{"formula": "ZnGe₀.₃₅₇Si₀.₆₄₃As₂", "sg": "No. 122", "case": "random mixed crystal", "xc": "HSE06", "computed bowing constant of the band gap [eV]": 0.26}
{"formula": "Cd₀.₈₇₅Zn₀.₁₂₅GeP₂", "sg": "No. 122", "case": "random mixed crystal", "xc": "HSE06", "computed bowing constant of the band gap [eV]": 0.37}